DFT results

crystal  case  method  remark  reaction energy to the adsorbed products, relative to the separated reactants [eV]  ΔE_rxn (separated reactants → separated products) [eV]
bare amorphous HfO2  reaction Ru(tmm)(CO)3 → Ru(tmm)(CO)2* + CO (Ru(tmm)(CO)3 = tricarbonyl(trimethylenemethane)ruthenium) at a full inhibitor layer of aniline (bound by aniline → C6H6N* + H*; 1.7 per nm²), 1.19 nm² cell  optB88-vdW//r²SCAN+rVV10  not checked against measurements; one patch of a glass that a learned potential made  0.40  0.51